r2SCAN+rVV10 run on α-cristobalite SiO2(101) with 4.9 single silanols per nm², etch step (*O)3Si(OH) + HF(g) → (*O)2SiF(OH) + *OH (HF breaking the Si-O back bond, with a neighbouring group of the surface as the proton's relay), 1.63 nm² cell finished: Bader charge of the reacting Si at the TS = 3.35 e, Bader charge of the reacting F at the TS = -0.87 e